Task: estimate the PBEsol result for Ba2Cu2LaO7Tl in Pmm2, #25 (+1% uniaxial strain along [001]).
Answer: strain energy 0.553 meV/atom and uniaxial stress σ (positive in tension) 1.251 GPa